DFT results

Formula	Symmetry	Case	Theory	Calculated E_gap [eV]	measured
ZrTiPd2Si2 (zirconium titanium palladium silicide)	P-4m2	P-4m2 configuration, 100% heteroatomic pairs	N12-SX	1.12	-
MoSbBi	C2/m	-	r2SCAN+rVV10	0.00	-
NiPtTe10 (nickel platinum telluride)	C2/m	(001) biaxial strain, ε = -1%	HSE06	0.00	-
C6H4ClNO	P2_1	at 1.5 GPa	HSE06+D3(BJ)	2.57	-
CaLaY2Te4 (calcium lanthanum yttrium telluride)	Imma	Imma configuration, 46% heteroatomic pairs	optB86b-vdW	0.00	-
Sn4S3Te	Cmmm	at 6 GPa	AM05	0.00	-
Cu6SiO8	Fm-3m	at 6 GPa	rMS-RPBEl	0.00	-
ScBiO4	Cmmm	at 2 GPa	HSE06	2.00	-
PbGe3Te4	R3m	at 1 GPa	WC	0.46	-
ZrSSe	Cm	-	r2SCAN+D3(BJ)	0.44	ZrSSe (P-3m1): band gap = 1.46 eV (single crystal, n-type, approximate)
Pd-Ni-Pt compound Pd8Ni3Pt	P1	[100] axis strained by +1.6%, remaining dimensions unchanged	PBEsol	0.00	-
Cs2InCl5 (cesium indium chloride)	P4/mmm	uniaxial strain ∥ [100]: +1%	HSE06	4.40	-
MoW3Te8	P-1	-	HSE12s	0.00	-
KTlAu2I4 (potassium thallium gold iodide)	I222	-	HSE06	3.55	-
Zn2HgTe3 (zinc mercury telluride)	P1	uniaxial strain ∥ [001]: +2.4%	r2SCANh	0.82	-
C4H10Se	P1	-	DD-PBE0	6.32	-